Calculated properties

1. CdSnBr6 (R-3): LAK median energy of the optical transitions 6.922 eV